Calculated properties

Task: estimate the r2SCAN+rVV10 result for an isolated Cu adatom on Cu(100) biaxially compressed by 1.5%.
Answer: d(ad–Cu), shortest, most stable site 2.38 Å, adatom z coordinate at its ground-state site, with the clean surface's topmost atom at z = 0 1.62 Å, atoms-in-molecules (AIM) charge at the lowest-energy site -0.02 e and magnitude of the adatom's Hirshfeld magnetic moment (spin only) at the lowest-energy site 0.00 μ_B